DFT results

Task: estimate the MS0 result for LaNi2Al2 (P4/nmm).
Answer: calculated energy band gap 0.00 eV

Task: estimate the DFT-r2SCAN result for FeCoIn (I4mm).
Answer: average volume per atom 14.5 Å3/atom

Q: What does BEEF-vdW give for Au3Sb2 (Ibam) (remark: doubtful: it includes the strain energy of another functional's geometry)?
A: The formation energy is 0.04 eV per atom.

Q: What does DFT-PBEsol give for 4H-germanium (P63/mmc) (remark: without LO-TO splitting)?
A: The highest optical phonon frequency at Γ is 287 cm⁻¹.
In experiments on Ge (diamond type, Fd-3m), the highest zone-centre phonon is 301 cm⁻¹ (Raman scattering).

Q: What does DFT-r2SCAN give for Pb6CdSnSe8 (P2/m)?
A: The crystal density is 7.701 g/cm³, the mean nearest-neighbour distance is 2.994 Å, the a is 7.486 Å, the length of lattice vector b is 4.313 Å, the lattice parameter c is 14.29 Å and the conventional unit-cell parameter β is 100.1 deg.

Task: estimate the DFT-PBEsol result for BaLaPSe (R3m).
Answer: Debye characteristic temperature from elastic data 260.9 K

Q: What does DFT-r2SCAN give for rhombohedral sulfur (R-3) (at p = 1 GPa)?
A: The conduction-band effective mass is 1.02 m_0.

Q: What does DFT (LDA) give for C4Cl3CoO4Si (R3) (at 1.5 GPa) (remark: doubtful)?
A: The direction-averaged hole mass m_h (harmonic mean) is 8.225 m_0.

Task: estimate the PBEsol+DMFT result for TaCr2 (Fd-3m).
Answer: highest long-lived on-site d-electron moment in the paramagnetic (PM) phase 0.221 Bohr magnetons, largest unscreened (instantaneous) d-shell local moment 1.974 Bohr magnetons and ratio of the quasiparticle effective mass to the band mass 1.220

Q: What does MACE-MPA-0 (machine-learned potential) give for Co4Pd3Ir (Immm)?
A: The VRH shear modulus G is 88.71 GPa, the E_VRH is 231.6 GPa, the ν_H is 0.305, the speed of sound (longitudinal, polycrystalline) is 5.197 km/s, the shear sound speed (polycrystalline) is 2.751 km/s and the Debye characteristic temperature from elastic data is 387.0 K.

Q: What does DFT (LDA) give for HfNbSi4C6 (Cm)?
A: The electronic density of states near the Fermi level (within about 0.4 eV) is 0.305 states/eV per atom.

Q: What does rVV10 give for Mn5Ga2Al (I4/mmm) (remark: not the ground state)?
A: The electronic density of states near the Fermi level (within about 0.2 eV) is 0.715 states/eV per atom, the DOS spin polarization near E_F is -26.73 %, the VRH shear modulus G is 67.05 GPa, the E_VRH is 175.5 GPa, the elastic modulus C11 is 216.5 GPa and the elastic modulus C12 is 112.1 GPa.